| Compound | Case | Functional | Remark | Folding-corrected band slope dE/dk at the Fermi surface relative to the undoped band's | Unfolded-band spectral weight at k_F [%] | H character of the band at the Fermi surface [%] | Projected weight of the undoped band on the atom to be replaced, at the Fermi surface [%] |
|---|---|---|---|---|---|---|---|
| In2O3 (Ia-3) at a substitutional H doping level of 1.9×10²¹/cm³ (4.17% of O positions) | periodic neutral impurities, r2SCAN lattice of the undoped host, spin-orbit coupling neglected | TASK on r2SCAN geometries | not checked against measurements | 0.83 | 82 | 0.9 | 1.9 |